DFT results

r²SCAN run on WPt2Cu (Cmmm) finished: cell parameter a = 3.925 Å, lattice parameter b = 3.930 Å, c-axis length = 7.453 Å, density = 18.42 g/cm³, average nearest-neighbor distance ⟨dNN⟩ = 2.690 Å, average nearest-neighbor distance around Cu (CN = 12) = 2.709 Å
r²SCAN run on ScPdP (P-62m, #189) finished: cell parameter a = 6.602 Å, c-axis length = 3.777 Å, density = 6.372 g/cm³, average nearest-neighbor distance ⟨dNN⟩ = 2.541 Å